We ran PBE on CoCu [Cmme, no. 67] and found that its DOS within ~0.2 eV of E_F is 0.848 states/eV per atom, its average Fermi velocity is 3.583 10⁵ m/s, its spin polarization near the Fermi level is -63.95 % and its max. atomic spin moment m_s is 1.732 μB. We ran PET-OMAD-S (machine-learned potential) on BN3Sc2 [P63mc, no. 186] and found that its cell volume per atom is 11.6 Å3/atom. When SbB2N3 [C2/m] is calculated with LDA, the electron effective mass is 0.55 mₑ. We ran HSE06@PBE on SnSiO4 [Cmmm] (-0.75% biaxial strain in the (001) plane) and found that its theoretical min. direct gap is 3.788 eV. We ran GFN1-xTB (tight binding) on B3InN2P2 [Imm2, no. 44] (remark: doubtful: it relaxed to a cell whose proportions differ from the given one's by over 8%) and found that its theoretical min. direct gap is 0.139 eV. When ordered AlP0.25As0.5Sb0.25 [Cm, no. 8] is calculated with PET-OMat-S (machine-learned potential) (remark: without LO-TO splitting), the maximum zone-center phonon frequency (no LO-TO splitting) is 403 cm^-1. When SnGe7Si4 [P3m1] (+1% biaxial strain in the (0001) plane) is calculated with BLYP, the cell volume per atom is 25.6 Å3/atom. We ran LDA on La2LuO6Sc [P-6m2, no. 187] and found that its electron effective mass is 0.98 mₑ.